Simulation summary

## hydroxylated α-cristobalite SiO₂(101) (single silanols, 4.9 OH/nm²), O atom (in C5H13O2Si; bonded to C and Si; accepting an H bond from O; one of 2 alike) of the adsorbed product of the step O-H* + Si(nPr)(OMe)3 → O-Si(nPr)(OMe)2* + MeOH, coverage 0.61 per nm²
HSE06 ΔSCF on r2SCAN+rVV10 geometries results
remark: not checked against measurements; the product may have lower forms
core-level O 1s binding-energy shift (relative to O bonded to C and Si in gaseous Si(nPr)(OMe)3): 0.50 eV

## free pair of neutral fluorine and bismuth atoms, lowest electronic state found, relative to the separate atoms
scalar-relativistic ωB97M-V results
remark: not checked against measurements
E_int at R = 0.25 Å: 7255.8 eV
E_int at R = 0.3 Å: 4681.3 eV
E_int at R = 0.35 Å: 3167.3 eV
E_int at R = 0.4 Å: 2227.6 eV
E_int at R = 0.45 Å: 1607.4 eV
E_int at R = 0.5 Å: 1178.6 eV

## gaseous Al(EtCp)3
PBE0-D3(BJ) results
minimum Al-C distance from the central atom to a ligand: 2.030 angstrom
longest Al–C distance from central atom to ligand: 3.359 angstrom
intrinsic atomic orbital charge on the central Al: 1.14 e
Q_Bader of the central Al: 2.29 e

## dissociation of Ir(cyclo[C(CHCH₃)CHCHCHCH])(CHD)* into Ir(CHD)* and cyclo[C(CHCH₃)CHCHCHCH]* on the Ir(111) surface, chd: 1,3-cyclohexadiene
rev-vdW-DF2 results
remark: this method puts whole depositions too far uphill
reaction energy for separately adsorbed reactants and products: -0.46 eV

## bare W(110), HfCl4 adsorbed on a full inhibitor layer of dichlorodimethylsilane (bound by SiMe2Cl2 → SiC2H6* + 2 Cl*; 2.0 per nm²), 1.48 nm² cell
r2SCAN+rVV10 results
remark: not checked against measurements; the inhibitors move aside, over an unknown barrier
non-dissociative adsorption energy (negative if bound): -1.15 eV

## the gas-phase dissociative electron attachment e⁻ + CuF(dmap) → CuF⁻ + dmap, dmap: 1-dimethylamino-2-propoxo
PBE0-D3(BJ)//ωB97X-D3(BJ) results
remark: not checked against measurements
thermodynamic threshold energy at 0 K: 2.07 eV

## Rh (space group Fm-3m), in tension along [111], other stresses relaxed
r²SCAN results
remark: run without spin, though a magnetic state lies lower at the highest stress; past the first instability in r2SCAN
separation of the neighboring rhodium atoms pulled apart most under tensile loading to 25% strain: 3.126 angstrom

## amorphous Ga-Zn oxide (Ga:Zn = 1:5), O atom (bonded to 4 Zn at 2.00 to 2.07 Å), defect-free, quenched sample 1
r2SCAN with semicore states results
remark: such values missed their lab check; a learned potential made the glass
C_Q (e²qQ/h) of ¹⁷O: -3.86 MHz

## freestanding (111)-oriented monoclinic HfO₂ (P21/c) thin film with a thickness of 5 cation layers, at -3% biaxial strain, bare
r2SCAN+rVV10 results
remark: the same calculation in HSE06 missed its lab check; the k-mesh can miss a band edge
bulk-referenced ionization potential (average of the two surfaces): 7.63 eV

## amorphous InGaZnO_x (In/Ga/Zn molar ratio 3/2/1), In atom (bonded to 6 O; 3.07 Å from the defect) at an O vacancy holding two H (charge +2; as one H on metal and a hydroxyl; the missing O was bonded to 2 In, 1 Ga and 1 Zn; nearest metals Ga at 1.9 Å, Zn at 2.4 Å, In at 2.7 Å, In at 3.0 Å and In at 3.7 Å)
LAK on r2SCAN geometries results
remark: such values missed their lab check, which had only other elements; a learned potential made the glass; the sign means little, as η is near 1
indium-115 quadrupolar coupling C_Q: 292 MHz

## Al₃Sc (space group Pm-3m), Fe diffusion via vacancies, on Al's site, paired with a vacancy of Al
PBEsol on r2SCAN geometries results
remark: the same calculation in r2SCAN missed its lab check
activation energy of diffusion at a fixed vacancy concentration: 1.66 eV

## NiSi (space group Pnma), Fe interstitial (Feᵢ)
RPBE on r2SCAN geometries results
remark: not checked against measurements; it pushes an atom of Ni off its site
solution energy of Fe relative to bulk Fe: 0.77 eV

## Ru(0001), with a quarter layer of O in hcp hollows (2×2), F atom (bonded to W, and to Ru of the surface; one of 2 alike) of intact adsorbed WF6, coverage 0.99 per nm²
r2SCAN on r2SCAN+rVV10 geometries results
remark: partly dissociated, with a bond stretched by over 18%; a bond of the surface opens
atoms-in-molecules (AIM) charge on F in the ground state: -0.66 e
final-state Bader charge of F, including the core-hole charge: -0.02 e
number of electrons gained by the adsorbate on core-hole formation from Bader analysis, which overestimates the charge transfer: 0.45

## an In vacancy with added H near the interface of amorphous Al2O3 on amorphous In3GaZn2O8, 2.3 Å into the amorphous In3GaZn2O8 from interface 1
HISS results
remark: one site in one model; not checked against measurements
binding energy with respect to atomic H (positive = exothermic binding), q = 0 → 0: 4.86 eV

## the reaction Mo(NH3)Cl* → Mo(HCl)(NH2)* on Mo/N-terminated β-Mo2N(001)
harmonic transition-state theory on r2SCAN+rVV10//rev-vdW-DF2 results
remark: the same calculation in rev-vdW-DF2 missed its lab check on barriers; only an estimate, as no saddle converged
log10(k1/s⁻¹), forward step, T = 200 °C: -7.5
log10(k1/s⁻¹), forward step, T = 300 °C: -3.8
log10(k1/s⁻¹), forward step, T = 400 °C: -1.2
log10 kb(300 °C) in s⁻¹, backward reaction: 10.5

## Ga₂O₃ in the amorphous state, Ga atom (bonded to 5 O; to 4 O without the defect; 3.35 Å from the defect) at an O vacancy (charge +2; the missing O was bonded to 3 Ga; nearest metals Ga at 2.3 Å, Ga at 2.4 Å, Ga at 2.7 Å, Ga at 3.0 Å and Ga at 3.3 Å)
r²SCAN results
remark: not checked against measurements; a learned potential made the glass; without the cell's charged background, about 0.2 eV higher per unit of positive charge; with the core hole its sign may differ
initial-state Ga 1s core-level binding energy shift relative to the Ga average in the defect-free film: 0.23 eV
initial-state ΔBE(Ga 1s) vs. the same atom without the defect: 0.39 eV

## MgO (space group Fm-3m), Ni on Mg's site, neutral, 2 unpaired electrons, 1e20 defects/cm³
r2SCAN + T-matrix and Boltzmann transport results
remark: this method missed its lab check; leaves out scattering by the defect's spin or reorientation
mean phonon-defect scattering rate τ⁻¹ at a frequency of 2 THz: 0.22 ns⁻¹
mean phonon-defect scattering rate τ⁻¹ at a frequency of 3 THz: 1.4 ns⁻¹
mean phonon-defect scattering rate τ⁻¹ at a frequency of 4 THz: 6.7 ns⁻¹
mean phonon-defect scattering rate τ⁻¹ at a frequency of 6 THz: 110 ns⁻¹
mean phonon-defect scattering rate τ⁻¹ at a frequency of 8 THz: 46 ns⁻¹
mean phonon-defect scattering rate τ⁻¹ at a frequency of 12 THz: 26 ns⁻¹

## Hf₀.₅Zr₀.₅O₂:Gd (6.25 cat%) in the monoclinic P21/c phase with compensating V_O on 1.56% of sites, clamped to the polar phase's (001) plane at -2% biaxial strain, in its own lowest orientation, one quasi-random Hf15Zr15Gd2O63 cell
r²SCAN results
remark: not checked against measurements
mean static dielectric constant at fixed strain: 17.8
static ε^S33 in the film frame, long axis along the normal and twofold axis in the plane: 15.6
orientationally averaged ε∞: 4.66
smallest eigenvalue of the static εr tensor at zero strain change: 15.2
intermediate principal static dielectric constant at constant strain: 18.7
largest principal static dielectric constant at fixed strain: 19.4

## InGaZnO₄ (space group P2/m), vacant In site (Va_In), Ga and Zn ordered in rows, charge 0, spin 1/2, on the In site with 6 O at a mean 2.19 Å, about C1 symmetry, nucleus: In with 6 O at 2.08 to 2.41 Å, 2.41 Å from the atom with the most spin
PBEsol on HSE06 geometries results
remark: the state is in doubt
indium-115 quadrupole coupling constant eQV_zz/h: 210 MHz
site spin magnetisation (Voronoi-cell integration): -0.001 electrons

## β-Si₃N₄(0001) substrate with 6.0 OH sites/nm² and 6.0 NH sites/nm², ordered monolayer of the silanetriol C10H7F17O3Si (O-H* + R-Si(OH)3 → O-Si(OH)2R* + H2O, R = 1H,1H,2H,2H-perfluorodecyl), 2 molecules per nm², 1 per cell
r2SCAN+rVV10 on rev-vdW-DF2 geometries results
remark: this kind of calculation missed its lab check; such changes were mostly too negative; the silanes aren't cross-linked
work function change upon coating (vacuum level shift, no band bending): -1.11 eV

## atomic H adsorbed on Pt(111), with a quarter layer of O in fcc hollows (2×2), coverage 0.94 per nm²
r2SCAN+rVV10 results
remark: the program warned about an electronic state
shortest bond from adsorbate H to surface Pt: 1.55 angstrom

## dissociative electron attachment to gas-phase GaCl₂(NSi₂H₆) forming NSi₂H₆⁻ and GaCl₂
CCSD(T)//ωB97X-D3(BJ) results
remark: not checked against measurements
thermodynamic threshold energy at 0 K: 1.07 eV

## RhSi (space group P2₁3), isolated [110] nanowire with a diameter of 1.16 nm, made, 54 atoms per repeat, as Rh27Si27, 300 K, current along the wire, by projection on atomic spheres
r²SCAN results
fraction of the ballistic conductance carried by undercoordinated atoms: 74.0 %

## free pair of neutral zinc and gallium atoms, lowest electronic state found, relative to the separate atoms
scalar-relativistic CCSD(T) results
remark: not checked against measurements
E_int at R = 1.4 Å: 16.65 eV
E_int at R = 1.5 Å: 10.90 eV
E_int at R = 1.6 Å: 7.204 eV
E_int at R = 1.8 Å: 2.984 eV
E_int at R = 2 Å: 1.070 eV
E_int at R = 2.2 Å: 0.220 eV